DFT results

Formula	Space group	Method	Remark	Formation energy [eV/atom]
Mg2LuNbO6	R3	WC	doubtful: it includes the strain energy of another functional's geometry	-3.06